r2SCAN meta-GGA predicts that a neutral indium-on-manganese antisite defect (InMn) (next to 4 Co and 4 Mn) in CoInMn2 [#216] (32 atoms per supercell) (remark: doubtful: the run may have ended in a false, metastable or unconverged electronic or spin state) has a density of states N(E) averaged over approximately EF ± 0.4 eV of 0.638 states/eV per atom, a spin polarization around the Fermi energy of -26.06 %, a net spin magnetization integrated over the cell of 12.56 μ_B and a highest spin moment of any atom of 4.143 μ_B.
DFT (PBEsol) predicts that Pd2GeSi [P4mm] has a density of states N(E) averaged over approximately EF ± 0.4 eV of 0.276 states/eV per atom.
WC predicts that a neutral vacancy on the yttrium sublattice (VY) in Al3Ga3Y2 [#47] (32 atoms per supercell) has a density of states N(E) averaged over approximately EF ± 0.4 eV of 0.375 states/eV per atom.
r2SCAN+SOC gives a neutral In vacancy in PdAu2In [I-4m2] (32-atom cell) a density of states N(E) averaged over approximately EF ± 0.4 eV of 0.328 states/eV per atom.
TM gives Ir substituting for Ru in RuAgCuO4 [Imma] (1 in 4) a density of states N(E) averaged over approximately EF ± 0.4 eV of 0.410 states/eV per atom, a spin polarization around the Fermi energy of -12.33 %, a net spin magnetization integrated over the cell of 6.11 μ_B and a highest spin moment of any atom of 1.580 μ_B.
r2SCAN+rVV10 gives an iron dopant on a cobalt site (FeCo) (next to 6 Co) in Co7CuTa3Ti [#156] (1 out of 21) (remark: doubtful) a density of states N(E) averaged over approximately EF ± 0.4 eV of 1.071 states/eV per atom, a spin polarization around the Fermi energy of -9.56 %, a net spin magnetization integrated over the cell of 31.1 μ_B and a highest spin moment of any atom of 2.570 μ_B.
DFT (PBEsol) predicts that Re substituting for Si (site 2 of 2) in Pd2Si [P-62m] (5.56% Re) has a density of states N(E) averaged over approximately EF ± 0.4 eV of 0.263 states/eV per atom.
DFT (PBEsol) predicts that Ag3Al4AuSr2 [#21] has a density of states N(E) averaged over approximately EF ± 0.4 eV of 0.482 states/eV per atom.
HSE06 hybrid DFT gives a titanium dopant on a chromium site (TiCr) in Cr2O6Y [#162] (1 out of 6) a density of states N(E) averaged over approximately EF ± 0.4 eV of 0.113 states/eV per atom, a spin polarization around the Fermi energy of 100 %, a net spin magnetization integrated over the cell of 7 μ_B and a highest spin moment of any atom of 1.582 μ_B.
DFT (PBEsol) gives S substituting for O in Ba3Ta4O12 [Im-3m] (4.17% S) a density of states N(E) averaged over approximately EF ± 0.4 eV of 0.181 states/eV per atom.
DFT (PBEsol) predicts that a neutral W vacancy (site 1 of 4) in V5W11 [P4/mmm] (32-atom cell) has a density of states N(E) averaged over approximately EF ± 0.4 eV of 0.661 states/eV per atom.
HSE06 hybrid DFT gives a neutral N interstitial in Y2ScZr3N6 [C2/m] (36-atom cell) a density of states N(E) averaged over approximately EF ± 0.4 eV of 0.206 states/eV per atom.
r2SCAN meta-GGA gives Ga2GeLaPd [#5] a density of states N(E) averaged over approximately EF ± 0.4 eV of 0.247 states/eV per atom.
vdW-DF3-opt1 predicts that CMo2 [#162] has a density of states N(E) averaged over approximately EF ± 0.4 eV of 0.649 states/eV per atom.
HSE06 hybrid DFT gives a neutral Ca vacancy in Ca2HfIr3 [P63/mmc] (36-atom cell) a density of states N(E) averaged over approximately EF ± 0.4 eV of 0.441 states/eV per atom.
AM05 gives a neutral vacancy on the germanium sublattice (VGe) in Ge2Ru2Yb [#139] (25 atoms per supercell) (remark: doubtful) a density of states N(E) averaged over approximately EF ± 0.4 eV of 0.635 states/eV per atom.
r2SCAN+rVV10 gives a neutral vacancy on the calcium sublattice (VCa) (site 2 of 2) in Ca8PSb5 [#82] (28 atoms per supercell) a density of states N(E) averaged over approximately EF ± 0.4 eV of 0.340 states/eV per atom.
optB88-vdW gives Hf4S3Se4Te [P3m1] a density of states N(E) averaged over approximately EF ± 0.4 eV of 0.201 states/eV per atom.
rMS-RPBEl gives a gold dopant on a platinum site (AuPt) (13-fold site) in AlMg5Pt6 [#71] (1 out of 12) a density of states N(E) averaged over approximately EF ± 0.4 eV of 0.220 states/eV per atom.
HSE06 hybrid DFT predicts that a neutral vacancy on the carbon sublattice (VC) (next to 4 Nb and 2 Ta) in C2Nb3Ta [#31] (24 atoms per supercell) has a density of states N(E) averaged over approximately EF ± 0.4 eV of 0.353 states/eV per atom.
r2SCAN meta-GGA gives DyIn5PdY2 [#38] (remark: doubtful: the cells may be in different spin or electronic states, so their differences needn't come from the stated change) a density of states N(E) averaged over approximately EF ± 0.4 eV of 0.667 states/eV per atom, a spin polarization around the Fermi energy of -54.91 %, a highest spin moment of any atom of 4.635 μ_B and an energy relative to the composition-weighted average of Y3PdIn5 and Dy3PdIn5 in their P-62m forms of 12.22 meV/atom.
WC gives As8Hf2Ni3Zr2 [#115] a density of states N(E) averaged over approximately EF ± 0.4 eV of 0.430 states/eV per atom.
r2SCAN+SOC gives a neutral vacancy on the antimony sublattice (VSb) in BrLa5Sb3 [#193] (36 atoms per supercell) a density of states N(E) averaged over approximately EF ± 0.4 eV of 0.812 states/eV per atom.
DFT-LDA predicts that Ga5Mg [#12] has a density of states N(E) averaged over approximately EF ± 0.4 eV of 0.362 states/eV per atom.